amorphous InGaZnO4, O atom (bonded to 1 In, 1 Ga and 1 Zn; 3.70 Å from the defect) at interstitial H (charge -1; as a hydroxyl; nearest metals Ga at 2.3 Å, Ga at 2.4 Å, Zn at 2.4 Å, In at 2.6 Å and Zn at 2.7 Å); r2SCAN (remark: not checked against measurements; a learned potential made the glass; it may ionize in a larger cell; metals trap two of the electrons, and in HSE06 such forms are almost never as stable as charge +1; includes a lasting rearrangement of the glass; without the cell's charged background, about 0.2 eV higher per unit of positive charge; with the core hole its sign may differ); initial-state O 1s core-level binding energy shift relative to the O average in the defect-free film -0.98 eV; defect-induced initial-state shift in the O 1s binding energy of the same atom -0.10 eV